Computed values

[G0W0@ωB97X-D3(BJ)//ωB97X-D3(BJ)] gaseous AlMe2Ph, name: dimethyl(phenyl)aluminium (remark: not checked against measurements): ionisation energy of occupied level 8, counted from the highest, degenerate levels grouped = 14.0 eV, ionisation energy of occupied level 9, counted from the highest, degenerate levels grouped = 14.3 eV, ionisation energy of occupied level 10, counted from the highest, degenerate levels grouped = 14.8 eV, ionisation energy of occupied level 11, counted from the highest, degenerate levels grouped = 15.3 eV, ionisation energy of occupied level 12, counted from the highest, degenerate levels grouped = 17.0 eV, ionisation energy of occupied level 13, counted from the highest, degenerate levels grouped = 19.3 eV